Computed values

* an extra Li atom in amorphous Ir45Ta55, relaxed from the largest voids, mean over sites: PBEsol on r2SCAN geometries (remark: not checked against measurements; a learned potential made the glass; some hops end in hardly any well) solution energy at the easiest hop's saddle (against bulk Li) 1.68 eV
* additional gold atom in the amorphous TiN matrix, starting positions at the largest voids, after relaxation, mean over sites: r2SCAN meta-GGA (remark: this method missed its lab check; a learned potential made the glass; other atoms move most in some hops; some hops don't start from their lowest state; an estimate, as the glass settled further at some sites; the glass settled further at some sites; single hops understate the barrier to diffusion) solution energy at the easiest hop's saddle (against bulk Au) 4.05 eV